HfTiSe4 (I41/amd), (110) surface, 12.5 Å film
functional: PET-MAD-S 1.6 (machine-learned potential)
surface formation energy: 0.29 J m⁻²

monoclinic ordered W₀.₆Mo₀.₄(110) (C2/m), thickness t = 8.4 Å
functional: DFT (PBEsol)
surface formation energy: 3.58 J m⁻²

trigonal Al₂GaP₃(112̄0) (P3m1), thickness t = 7.8 Å
functional: PET-MAD-S 1.6+D3(BJ) (machine-learned potential)
surface formation energy: 1.12 J m⁻²

tetragonal Zn₂C(001) (P4₂/mnm), thickness t = 8.2 Å
functional: DFT (PBEsol)
surface formation energy: 1.52 J m⁻²

orthorhombic PtSi(100) (Pnma), thickness t = 8.4 Å
functional: optB88-vdW
remark: doubtful: it includes the strain energy of another functional's geometry
surface formation energy: 1.69 J m⁻²

orthorhombic NbScSi₂(010) (Pmc2₁), thickness t = 10.4 Å
functional: DFT-LDA
remark: doubtful: it includes the strain energy of another functional's geometry
surface formation energy: 2.37 J m⁻²

orthorhombic Fe₃Mn(010) (Cmmm), thickness t = 3.9 Å
functional: optB88-vdW
remark: doubtful
surface formation energy: 2.82 J m⁻²

Ta2Ga3 (P4/m), (100) surface, 9.6 Å film
functional: DFT (PBE)
surface formation energy: 1.50 J m⁻²